Relaxed structures from a DFT study of interstitial F at the C core of the 30° Shockley partial in SiC (F-43m)

They can include metastable forms and reference structures, such as a clean host or a free molecule. Learned potentials proposed many of the starting structures, and made any amorphous part.

The defect in the dipole's cell (C288FSi288, charge -3), relaxed in r2SCAN:
577
Lattice="16.4965 -15.1155 0.7512 15.6266 15.1155 -0.6638 0 0 12.3218" pbc="T T T"
C 9.608 7.23 -0.274
Si 20.337 5.348 -0.169
C 20.322 7.227 -0.173
Si 11.401 7.853 -0.191
Si 22.091 7.863 -0.227
C 11.423 9.749 -0.17
Si 13.269 2.823 -0.094
C 13.223 4.711 -0.146
C 18.572 4.715 -0.128
Si 15 5.337 -0.125
C 14.987 7.225 -0.135
Si 16.764 7.851 -0.13
C 16.771 9.738 -0.103
Si 13.216 10.37 -0.108
Si 18.548 10.364 -0.121
C 18.566 12.248 -0.065
Si 11.649 0.296 0.028
C 13.265 12.262 -0.035
Si 15.063 12.898 -0.015
C 9.956 -0.364 0.088
Si 9.987 -2.24 0.224
Si 20.63 -2.187 0.177
C 22.52 -5.334 0.315
C 24.321 -2.76 0.333
Si 8.254 -4.811 0.369
Si 24.311 -4.681 0.387
C 8.273 -2.996 0.369
C 6.462 -5.391 0.456
Si 4.706 -2.229 0.556
Si 26.145 -2.174 0.653
C 4.723 -0.336 0.684
Si 3.042 0.318 0.754
C 31.673 -0.321 0.851
Si 29.923 0.317 0.9
C 3.232 2.211 0.918
C 26.302 -0.284 0.954
Si 5.063 2.814 0.974
Si 26.521 2.895 1.137
C 5.099 4.711 1.059
C 26.545 4.766 1.169
Si 6.908 5.317 1.188
Si 8.71 7.869 1.241
C 7.36 -0.516 1.305
C 8.783 2.142 1.318
C 24.751 2.347 1.255
C 10.524 4.7 1.326
Si 22.993 5.388 1.286
C 22.983 7.255 1.295
Si 10.566 2.803 1.382
Si 21.269 2.844 1.398
C 15.903 4.711 1.423
C 21.235 4.729 1.362
Si 12.314 5.33 1.378
Si 17.677 5.337 1.413
C 12.303 7.225 1.363
C 17.657 7.223 1.406
Si 14.092 7.848 1.403
Si 19.431 7.849 1.379
C 14.104 9.742 1.432
C 19.429 9.73 1.402
Si 15.891 10.368 1.448
C 23.086 -0.31 1.488
Si 19.601 0.318 1.547
C 14.181 2.195 1.47
C 19.515 2.205 1.461
Si 15.952 2.823 1.47
C 15.93 12.259 1.512
Si 17.718 12.895 1.502
C 12.523 -0.325 1.61
C 17.847 -0.318 1.58
Si 9.004 0.26 1.56
Si 14.279 0.308 1.577
Si 24.724 0.526 1.592
C 14.398 -12.901 1.695
Si 16.184 -12.27 1.675
C 16.23 -10.381 1.733
Si 18.021 -9.754 1.744
Si 16.225 -4.718 1.739
C 16.176 -2.834 1.687
Si 12.611 -2.208 1.703
Si 17.946 -2.205 1.682
Si 12.691 -9.735 1.78
C 12.692 -7.856 1.798
C 18.033 -7.864 1.767
Si 14.468 -7.229 1.767
Si 19.824 -7.239 1.801
C 14.448 -5.347 1.753
C 19.812 -5.348 1.781
Si 10.891 -4.732 1.815
Si 21.601 -4.715 1.828
C 10.857 -2.855 1.776
C 21.557 -2.824 1.763
Si 23.334 -2.163 1.786
C 23.416 -7.886 1.919
Si 9.137 -7.247 1.896
C 9.127 -5.384 1.909
Si 7.362 -2.311 1.858
C 25.219 -5.331 1.964
Si 5.576 -4.763 2.013
C 5.587 -2.896 2.046
Si 27.024 -4.73 2.111
Si 5.792 0.266 2.138
C 27.063 -2.833 2.188
Si 28.88 -2.218 2.264
C 2.179 -0.325 2.288
Si 0.437 0.315 2.333
C 29.025 -0.321 2.419
Si 27.293 0.324 2.505
C 5.985 2.15 2.511
C 27.376 2.226 2.647
Si 25.66 5.387 2.732
Si 7.817 2.74 2.781
Si 23.887 2.948 2.824
C 7.812 4.662 2.763
C 23.876 4.8 2.815
Si 9.604 5.318 2.838
C 9.608 7.227 2.807
C 22.163 2.226 2.938
C 13.219 4.707 2.935
Si 20.339 5.35 2.911
C 14.987 7.225 2.946
C 20.324 7.23 2.907
Si 11.4 7.854 2.89
Si 22.093 7.868 2.853
C 11.42 9.752 2.911
Si 22.219 0.332 3.037
C 11.484 2.183 2.965
C 16.856 2.198 3.02
Si 13.263 2.819 2.988
Si 18.615 2.832 2.995
C 18.574 4.716 2.952
Si 14.999 5.336 2.955
Si 16.766 7.852 2.951
C 16.776 9.741 2.977
Si 13.213 10.371 2.974
Si 18.557 10.368 2.96
C 13.257 12.264 3.048
C 18.596 12.258 3.013
C 15.193 -0.321 3.122
C 20.486 -0.31 3.114
Si 11.587 0.3 3.127
Si 16.943 0.313 3.105
Si 15.055 12.897 3.068
C 17.055 -12.904 3.205
Si 18.857 -12.275 3.217
C 13.514 -2.841 3.243
C 18.855 -2.833 3.246
Si 15.272 -2.203 3.214
C 9.8 -0.347 3.205
Si 13.527 -12.264 3.254
C 13.566 -10.375 3.305
C 18.904 -10.384 3.285
Si 20.704 -9.765 3.34
Si 15.347 -9.747 3.282
C 15.355 -7.861 3.303
Si 17.136 -7.232 3.303
C 11.788 -5.359 3.341
C 17.122 -5.348 3.288
Si 13.553 -4.72 3.294
Si 18.901 -4.717 3.303
Si 9.948 -2.22 3.31
Si 20.626 -2.193 3.263
C 10.033 -7.867 3.41
C 20.721 -7.868 3.355
Si 11.803 -7.233 3.35
Si 22.515 -7.239 3.43
C 22.521 -5.331 3.395
C 24.33 -2.75 3.41
C 6.456 -5.376 3.537
Si 8.222 -4.741 3.454
Si 24.314 -4.678 3.466
C 8.188 -2.837 3.454
Si 4.765 -2.241 3.632
Si 26.174 -2.187 3.731
C 4.931 -0.35 3.73
Si 3.143 0.302 3.817
C 31.65 -0.322 3.936
C 26.417 -0.317 4.047
Si 29.903 0.318 3.991
Si 24.77 0.526 3.956
C 3.257 2.198 3.992
Si 5.077 2.805 4.054
C 5.105 4.707 4.132
Si 26.535 2.903 4.222
C 24.78 2.342 4.341
C 26.55 4.771 4.251
Si 6.911 5.314 4.266
Si 8.71 7.869 4.321
C 8.753 2.125 4.416
C 10.518 4.692 4.409
C 21.233 4.73 4.443
Si 22.991 5.391 4.373
C 12.302 7.222 4.443
C 22.982 7.257 4.377
C 14.184 2.196 4.547
C 19.511 2.206 4.541
Si 10.555 2.792 4.472
Si 15.954 2.823 4.548
Si 21.265 2.845 4.481
C 15.904 4.711 4.503
Si 12.312 5.326 4.459
Si 17.677 5.337 4.493
C 17.657 7.223 4.486
Si 14.092 7.847 4.483
Si 19.431 7.848 4.46
C 14.105 9.741 4.511
C 19.427 9.728 4.485
Si 15.892 10.368 4.527
C 23.195 -0.274 4.594
Si 14.289 0.308 4.64
Si 19.589 0.318 4.636
C 15.933 12.26 4.587
Si 17.723 12.898 4.575
C 12.539 -0.328 4.661
C 17.838 -0.318 4.663
C 14.391 -12.901 4.776
Si 16.179 -12.269 4.756
C 16.228 -10.379 4.814
Si 18.019 -9.75 4.825
C 18.033 -7.861 4.847
Si 14.469 -7.228 4.849
C 14.448 -5.346 4.836
Si 16.224 -4.718 4.821
C 10.861 -2.861 4.832
C 16.174 -2.834 4.769
C 21.574 -2.81 4.842
Si 12.615 -2.212 4.771
Si 17.944 -2.204 4.764
Si 8.936 0.254 4.806
Si 12.694 -9.732 4.862
C 12.693 -7.854 4.881
Si 19.825 -7.235 4.882
C 19.816 -5.342 4.861
Si 10.893 -4.737 4.883
Si 21.607 -4.707 4.909
Si 23.362 -2.145 4.873
C 23.417 -7.887 4.997
Si 9.137 -7.25 4.959
C 9.129 -5.388 4.957
C 25.218 -5.331 5.045
Si 5.573 -4.767 5.105
Si 7.342 -2.305 5.09
Si 27.023 -4.731 5.197
C 5.576 -2.904 5.155
C 27.058 -2.834 5.282
C 2.199 -0.322 5.333
Si 28.873 -2.212 5.352
Si 0.45 0.315 5.39
Si 5.72 0.282 5.384
C 29.001 -0.315 5.521
C 7.348 -0.505 5.642
Si 27.247 0.337 5.604
C 5.956 2.174 5.608
C 27.376 2.231 5.732
C 7.808 4.67 5.846
Si 25.655 5.39 5.813
Si 7.8 2.752 5.878
Si 23.892 2.907 5.893
C 23.88 4.779 5.89
Si 9.603 5.32 5.921
C 9.608 7.229 5.887
Si 22.091 7.864 5.934
C 11.502 2.186 6.044
C 22.16 2.227 6.013
C 13.224 4.712 6.015
C 18.573 4.716 6.033
Si 15.001 5.338 6.036
Si 20.338 5.349 5.992
C 14.987 7.226 6.026
C 20.322 7.227 5.988
Si 11.401 7.853 5.97
Si 16.765 7.852 6.031
C 11.423 9.749 5.991
Si 18.549 10.366 6.041
Si 22.253 0.343 6.101
C 16.855 2.198 6.101
Si 13.271 2.825 6.067
Si 18.614 2.832 6.077
C 16.772 9.738 6.058
Si 13.216 10.37 6.053
C 18.57 12.249 6.095
C 13.265 12.263 6.125
Si 15.064 12.898 6.146
C 15.181 -0.32 6.205
C 20.502 -0.304 6.177
Si 11.672 0.3 6.196
Si 16.936 0.313 6.187
C 17.059 -12.904 6.278
Si 13.526 -12.264 6.338
Si 18.86 -12.277 6.292
C 13.505 -2.837 6.324
C 18.858 -2.831 6.325
Si 15.267 -2.202 6.295
Si 20.629 -2.187 6.338
C 9.983 -0.363 6.257
C 13.567 -10.376 6.386
C 18.906 -10.385 6.36
Si 20.705 -9.765 6.416
Si 15.347 -9.747 6.364
C 15.356 -7.861 6.384
C 20.721 -7.868 6.433
Si 11.799 -7.228 6.432
Si 17.137 -7.231 6.384
C 11.779 -5.352 6.423
C 17.123 -5.347 6.368
Si 13.549 -4.717 6.375
Si 18.902 -4.716 6.384
Si 9.992 -2.247 6.384
C 10.024 -7.853 6.493
Si 22.515 -7.24 6.51
C 22.52 -5.333 6.476
Si 8.255 -4.813 6.529
Si 24.311 -4.681 6.547
C 8.277 -2.998 6.515
C 24.321 -2.76 6.494
C 6.464 -5.39 6.617
Si 4.71 -2.219 6.719
Si 26.145 -2.174 6.813
C 4.749 -0.335 6.848
Si 3.065 0.317 6.92
C 31.676 -0.321 7.008
C 26.302 -0.284 7.114
Si 29.925 0.318 7.059
C 3.232 2.212 7.078
Si 5.06 2.82 7.141
C 5.097 4.718 7.215
C 7.381 -0.499 7.306
Si 26.521 2.895 7.298
C 26.545 4.767 7.331
Si 6.907 5.318 7.349
C 24.751 2.348 7.417
Si 22.993 5.39 7.447
Si 8.711 7.87 7.402
C 8.787 2.142 7.484
Si 10.568 2.804 7.55
C 10.527 4.702 7.488
C 21.235 4.73 7.523
Si 12.316 5.331 7.54
C 12.304 7.226 7.524
C 22.984 7.258 7.457
Si 19.433 7.853 7.54
C 23.086 -0.31 7.649
C 14.184 2.197 7.63
C 19.515 2.206 7.621
Si 15.954 2.824 7.63
Si 21.27 2.845 7.559
C 15.904 4.713 7.584
Si 17.678 5.339 7.574
C 17.658 7.225 7.567
Si 14.093 7.849 7.565
C 14.104 9.742 7.593
C 19.432 9.734 7.563
Si 15.891 10.368 7.609
C 17.846 -0.317 7.74
Si 9.007 0.255 7.724
Si 14.288 0.309 7.738
Si 19.601 0.318 7.708
C 15.93 12.259 7.673
Si 17.718 12.897 7.662
Si 16.184 -12.271 7.835
C 16.175 -2.834 7.848
Si 17.946 -2.204 7.843
C 12.539 -0.323 7.771
Si 24.724 0.527 7.752
C 14.399 -12.901 7.855
C 16.231 -10.381 7.893
Si 18.021 -9.754 7.905
Si 12.691 -9.734 7.941
C 18.033 -7.863 7.927
Si 14.468 -7.228 7.928
C 14.448 -5.347 7.914
C 19.812 -5.347 7.941
Si 16.225 -4.718 7.9
C 10.86 -2.853 7.936
C 21.557 -2.824 7.923
Si 12.614 -2.206 7.864
Si 23.334 -2.163 7.947
C 12.692 -7.856 7.959
Si 19.824 -7.238 7.962
Si 10.891 -4.729 7.976
Si 21.601 -4.715 7.989
Si 7.367 -2.281 7.99
C 23.416 -7.884 8.078
Si 9.136 -7.242 8.06
C 9.126 -5.376 8.073
C 25.22 -5.33 8.124
Si 5.58 -4.752 8.175
C 5.593 -2.883 8.207
Si 27.025 -4.73 8.272
C 27.063 -2.833 8.349
Si 5.892 0.267 8.337
Si 28.88 -2.218 8.425
C 2.177 -0.325 8.442
Si 0.438 0.316 8.49
C 29.026 -0.321 8.578
Si 27.293 0.324 8.665
C 5.978 2.175 8.655
C 27.377 2.226 8.807
Si 7.818 2.749 8.95
C 7.815 4.672 8.922
Si 25.66 5.389 8.893
Si 23.887 2.949 8.985
C 23.877 4.801 8.976
Si 9.606 5.322 9
C 9.61 7.231 8.967
Si 22.095 7.875 9.014
C 11.49 2.186 9.129
C 22.163 2.226 9.099
Si 13.264 2.821 9.15
C 13.222 4.71 9.096
C 18.575 4.718 9.112
Si 15 5.337 9.116
Si 20.34 5.353 9.071
C 14.988 7.226 9.106
C 20.325 7.234 9.068
Si 11.401 7.856 9.051
Si 16.767 7.853 9.112
C 16.776 9.741 9.138
C 11.421 9.753 9.072
Si 13.213 10.372 9.135
Si 18.557 10.37 9.12
Si 22.219 0.333 9.198
C 16.857 2.199 9.181
Si 18.616 2.833 9.156
C 13.257 12.265 9.209
C 18.594 12.256 9.174
Si 15.055 12.897 9.228
C 15.195 -0.32 9.286
C 20.486 -0.309 9.275
Si 11.598 0.3 9.288
Si 16.944 0.313 9.267
C 17.054 -12.903 9.365
Si 13.528 -12.264 9.415
Si 18.856 -12.276 9.377
C 18.904 -10.383 9.445
Si 15.347 -9.747 9.443
C 17.122 -5.347 9.449
C 13.514 -2.84 9.405
C 18.855 -2.833 9.407
Si 15.272 -2.202 9.376
Si 20.626 -2.193 9.424
C 9.843 -0.342 9.359
C 13.567 -10.375 9.465
Si 20.704 -9.763 9.499
C 15.355 -7.861 9.464
C 20.721 -7.866 9.516
Si 11.803 -7.23 9.511
Si 17.137 -7.232 9.464
C 11.788 -5.357 9.502
Si 13.553 -4.718 9.455
Si 18.901 -4.717 9.464
Si 9.954 -2.203 9.472
C 10.033 -7.864 9.572
Si 22.516 -7.238 9.591
C 22.522 -5.33 9.556
Si 8.22 -4.716 9.617
Si 24.314 -4.677 9.627
C 8.183 -2.8 9.616
C 24.33 -2.75 9.57
F 7.355 0.134 9.637
C 6.459 -5.367 9.698
Si 4.759 -2.226 9.793
Si 26.174 -2.186 9.891
C 4.885 -0.346 9.899
Si 3.13 0.3 9.979
C 31.649 -0.322 10.095
Si 24.77 0.526 10.117
C 26.418 -0.316 10.207
Si 29.903 0.318 10.15
C 3.251 2.2 10.153
Si 5.076 2.804 10.204
C 5.104 4.709 10.292
Si 26.536 2.903 10.383
C 26.551 4.772 10.412
Si 6.91 5.316 10.425
C 24.78 2.342 10.502
Si 22.991 5.393 10.534
C 22.983 7.259 10.537
Si 8.71 7.87 10.481
C 8.77 2.151 10.585
Si 10.555 2.794 10.637
Si 21.266 2.846 10.642
C 10.522 4.697 10.569
C 21.233 4.731 10.604
Si 12.312 5.328 10.62
C 12.303 7.225 10.604
C 17.657 7.223 10.647
Si 14.092 7.848 10.644
Si 19.432 7.85 10.621
C 19.428 9.73 10.646
C 14.185 2.196 10.709
C 19.511 2.206 10.702
Si 15.954 2.823 10.71
C 15.904 4.712 10.664
Si 17.678 5.338 10.654
C 14.105 9.741 10.671
Si 15.892 10.368 10.688
C 15.931 12.259 10.748
Si 17.719 12.897 10.735
C 12.541 -0.327 10.827
C 17.838 -0.318 10.825
C 23.196 -0.274 10.755
Si 14.288 0.309 10.805
Si 19.589 0.318 10.798
C 14.391 -12.901 10.937
Si 16.179 -12.269 10.916
C 16.174 -2.834 10.931
Si 12.613 -2.209 10.934
Si 17.944 -2.204 10.926
Si 8.836 0.251 10.924
C 16.229 -10.379 10.974
Si 18.02 -9.75 10.986
Si 12.695 -9.731 11.023
C 12.693 -7.853 11.042
C 18.033 -7.861 11.008
Si 14.469 -7.227 11.01
Si 19.826 -7.236 11.043
C 14.448 -5.346 10.997
C 19.816 -5.342 11.022
Si 10.892 -4.731 11.044
Si 16.224 -4.718 10.982
C 10.86 -2.858 10.995
C 21.574 -2.81 11.003
Si 23.362 -2.145 11.034
Si 9.136 -7.244 11.119
C 9.127 -5.379 11.117
Si 21.608 -4.707 11.07
C 23.417 -7.885 11.158
C 25.218 -5.33 11.205
Si 5.574 -4.761 11.264
C 5.573 -2.897 11.316
Si 7.334 -2.274 11.284
Si 27.023 -4.73 11.358
C 27.058 -2.834 11.443
Si 28.874 -2.212 11.513
C 2.183 -0.323 11.497
Si 5.712 0.278 11.541
Si 0.442 0.315 11.552
C 29.002 -0.315 11.682
Si 27.247 0.336 11.765
C 5.953 2.174 11.764
C 27.376 2.231 11.893
C 7.317 -0.49 11.967
Si 7.803 2.755 12.03
C 7.806 4.674 12.007
Si 25.655 5.39 11.972
Si 23.893 2.907 12.053
C 23.88 4.779 12.05
Si 9.602 5.321 12.079
C 11.502 2.185 12.206
C 22.16 2.227 12.174
Si 18.614 2.831 12.238
C 20.503 -0.304 12.338
Si 16.935 0.312 12.349
Si 22.253 0.343 12.262
C 16.854 2.198 12.263
C 17.057 -12.903 12.44
C 15.179 -0.32 12.369
Si 13.526 -12.265 12.499
Si 18.859 -12.276 12.45
C 13.567 -10.376 12.547
C 18.906 -10.384 12.521
Si 15.347 -9.747 12.525
C 15.356 -7.861 12.545
Si 17.137 -7.232 12.545
C 17.123 -5.347 12.529
Si 13.548 -4.716 12.536
Si 18.903 -4.716 12.545
C 13.504 -2.837 12.486
C 18.858 -2.831 12.486
Si 15.266 -2.202 12.457
Si 20.706 -9.769 12.576
C 20.722 -7.87 12.596
Si 11.799 -7.228 12.592
C 11.779 -5.352 12.583
C 10.024 -7.853 12.651
Si 22.515 -7.241 12.671
